Q: What does r2SCAN+rVV10 give for rocksalt SYb?
A: The ΔEf is -2.51 eV atom⁻¹.
Experiment gives it a formation enthalpy of -97.9 kcal/mol (298 K).

Q: What does r2SCAN+rVV10 give for monoclinic AgF6Hf [C2/m]?
A: The magnetic moment per atom is 0.00 Bohr magnetons per atom.

Q: What does r2SCAN+U+rVV10 give for triclinic N8Ni4O23 [P1]?
A: The computed energy band gap is 2.92 eV.

Q: What does r²SCAN give for the (132) orthorhombic Co4Sb3Ti3 surface [Imm2]?
A: The surface energy per unit area is 1.50 J/m².

Q: What does r²SCAN give for hexagonal CuSb3Ti5 [P6_3/mcm]?
A: The cell volume per atom is 17.5 Å^3/atom.

Q: What does r²SCAN give for Pb4Al6O13 [I-43m]?
A: The mass per unit volume is 5.31 g/cm³, the decomposition energy (negative if stable) is 59 meV per atom and the cohesive energy per atom is 5.57 eV atom⁻¹.

Q: What does r²SCAN give for hexagonal C5Mo4W3 [P-6m2]?
A: The mass per unit volume is 12.04 g/cm³, the decomposition energy (negative if stable) is 108 meV per atom, the cohesive energy per atom is 7.09 eV atom⁻¹ and the electronic DOS g(EF) is 0.35 per eV per atom.

Task: estimate the r2SCAN+rVV10 result for monoclinic BiLi2LuTe4 [P2/m].
Answer: shear modulus G 22 GPa and elastic modulus (E) 55 GPa